{"formula": "rutile GeO2", "sg": "P42/mnm", "case": "Y_Ge, total spin moment of 2 μB in the +1 charge state and 1 μB in the 0 charge state", "xc": "HISS", "remark": "such values missed their lab check", "vertical emission energy if radiative (electron capture at charge +1) [eV]": 2.72, "vertical photoionization energy (hole release from charge +1) [eV]": 2.32}
{"formula": "bare α-Al2O3 (0001) substrate", "case": "N atom (in C6H16NSi; bonded to 2 C and Si, and to Al of the surface) of the adsorbed product of the step SiH3* → SiH2* + H* (earlier: SiH3(NiPr2) dissociates at its bond to NiPr2), adsorbed at an areal density of 0.73/nm²", "xc": "r2SCAN+rVV10", "remark": "the product may have lower forms", "shortest bond length N-C [Å]": 1.51, "longest bond length N-C [Å]": 1.52, "bond length N-Si [Å]": 2.10, "bond length N-Al (to the surface) [Å]": 1.91, "height above the adsorbate-free surface's top heavy atom [Å]": 2.2}
{"formula": "monoclinic HfO2", "sg": "P21/c", "case": "Sn_Hf–O_i, charge -1, spin 1/2, about C1 symmetry, nucleus: O with 2 O at 2.04 to 2.31 Å and 3 Hf at 2.10 to 2.34 Å, part of the defect and with the most spin", "xc": "r2SCAN on HSE06 geometries", "remark": "this charge is never the stable one", "quadrupole coupling eQVzz/h of ¹⁷O [MHz]": -8.23, "net spin on the atom (in its Voronoi cell) [electrons]": 0.573}
{"formula": "thermal ALD of Cu on Cu(111) from Cu(hfac)(cod), then O2, then NH3", "case": "doses: 10 Pa for 2 s then 100 Pa for 10 s then 100 Pa for 10 s, with 5 s purges, cod: 1,5-cyclooctadiene, hfac: hexafluoroacetylacetonate", "xc": "a mean-field microkinetic model on r2SCAN+rVV10//rev-vdW-DF2 (worse than guessing on published processes)", "remark": "this model missed its lab check; the precursor already loosens a ligand as it lands; the model has no sink for the precursor's carbon, so any that stays limits growth; saturation is unsure, as dense layers rebuild the surface; no growth of Cu, with solid C favoured; that may be false, as this functional puts deposition too far uphill; not yet steady", "net Cu growth per cycle (300 °C) [atoms/nm²]": 0.028}
{"formula": "H_i near the amorphous-SiO2/β-Ga2O3(-201) heterointerface", "case": "5.2 Å into the β-Ga2O3 from interface 2, bonded to 1 O at charge +1, bonded to 2 Ga at charge -1", "xc": "HSE06", "remark": "one site in one model", "net spin moment (charge state -1) [μB]": 0.00, "length of the H atom's shortest bond, to Ga (charge state -1) [Å]": 1.606, "intrinsic atomic orbital (IAO) charge of the H atom (charge state -1) [e]": -0.16}
{"formula": "the reaction Ni(CH2CHCH2)2(g) + 3 N2H4(g) → Ni(s) + 6 HCN(g) + 8 H2(g)", "xc": "rev-vdW-DF2", "remark": "this method missed its lab check, putting depositions too far uphill", "electronic reaction energy [eV]": 6.26, "reaction free energy with each gas at 1 bar (200 °C) [eV]": -2.24, "reaction free energy with each gas at 1 bar (300 °C) [eV]": -3.59, "reaction free energy with each gas at 1 bar (400 °C) [eV]": -4.97}
{"formula": "hydroxylated monoclinic ZrO2(-111), with 4.5 bridging OH per nm²", "case": "C atom (bonded to H, 2 C and Pt; one of 3 alike) of intact adsorbed Pt(MeCp)Me3, coverage 0.75 per nm²", "xc": "PBEsol ΔSCF on r2SCAN+rVV10 geometries", "remark": "its lab check passed, but had no case like this", "core-level C 1s binding energy (from the vacuum level of the adsorbate-free surface, calibrated to one measured line) [eV]": 289.45}
{"formula": "GaAl3P4", "sg": "P-43m", "case": "Nb on Al's site, an ordered alloy, with the pure elements as reservoirs", "xc": "r2SCAN with HSE06 band edges", "remark": "not checked against measurements", "formation energy with Fermi level in mid gap [eV]": 2.08, "most stable charge with Fermi level in mid gap [e]": 0.00}